DFT results

H at the Σ3 (111)[1-10] symmetric tilt grain boundary (coherent twin) in fcc Ir, interstitial, 3.12 solute atoms per nm² by LAK + Landauer transport (remark: the same calculation in r2SCAN missed its lab check on pure metals' clean boundaries; the solute hardly binds there; the solute's site lies off the boundary plane; may not be converged) -> specific resistance added to the clean boundary's 0.0153 fΩ m², specific resistance 0.115 fΩ m², mean electron reflection probability 17.6 %, Landauer conductance per area 1.532 ×10¹⁵ S/m²
P at the Σ5 (310)[001] symmetric tilt boundary in body-centred cubic W, interstitial dopant, areal concentration 3.15×10¹⁸ m⁻² by LAK + Landauer transport (remark: the same calculation in r2SCAN missed its lab check on pure metals' clean boundaries; the solute changed the boundary's structure; may not be converged) -> specific resistance added to the clean boundary's 0.020 fΩ m², specific resistance 1.31 fΩ m², mean electron reflection probability 50.0 %, Landauer conductance per area 0.3822 ×10¹⁵ S/m²
cobalt at a Σ7 (321)[-111] symmetrical tilt grain boundary in face-centered cubic copper, taking the place of copper atoms, 1.05 solute atoms per square nanometre by PBEsol + Landauer transport (remark: the same calculation in r2SCAN missed its lab check on pure metals' clean boundaries; the solute hardly binds there; the solute's site lies off the boundary plane; the functionals differ widely on the added resistance; what a magnetic solute adds depends strongly on the functional; may not be converged) -> specific resistance added to the clean boundary's 0.102 fΩ m², specific resistance 0.258 fΩ m², mean electron reflection probability 22.8 %, Landauer conductance per area 0.8845 ×10¹⁵ S/m²